Computed values

[MS2] strontium tin lead oxide (Sr8SnPbO12) [R-3, #148]: formation enthalpy = -2.57 eV per atom
[r²SCAN] intermetallic Ta3Mo [Pmma, #51]: formation enthalpy = -0.10 eV per atom
[MS-PBEl] intermetallic Sc3Pd2AlGa3 [P-6, #174] (remark: doubtful: it includes the strain energy of another functional's geometry): formation enthalpy = -0.80 eV per atom
[HSE06] intermetallic PtCu3Zn [C2/m, #12] (remark: doubtful: it includes the strain energy of another functional's geometry): formation enthalpy = -0.24 eV per atom
[r²SCAN+D3(BJ)+SOC] intermetallic Ba2Sr7 [P-3m1, #164] (remark: doubtful: it includes the strain energy of another functional's geometry): formation enthalpy = 0.01 eV per atom
[PBEsol] As2P2Pd4Zr3 [I-42m, #121]: formation enthalpy = -0.74 eV per atom
[MACE-MPA-0 (machine-learned potential)] intermetallic Ag3Cu2 [I4/mmm, #139]: formation enthalpy = 0.05 eV per atom
[mBEEF] MgZrPtAg [F-43m] (remark: doubtful: it includes the strain energy of another functional's geometry): formation enthalpy = -0.69 eV per atom
[r²SCAN+SOC] intermetallic Ag3Cu [P4/nmm, #129] (remark: doubtful: it includes the strain energy of another functional's geometry): formation enthalpy = 0.04 eV per atom
[PBEsol] AgAsNa2S4 [I-4, #82]: formation enthalpy = -0.53 eV per atom
[r²SCAN] BHfN4Zr4 [Cm, #8] (remark: doubtful): formation enthalpy = -1.77 eV per atom
[MACE-MPA-0 (machine-learned potential)] FePd4Co4 [C2/m]: formation enthalpy = 0.03 eV per atom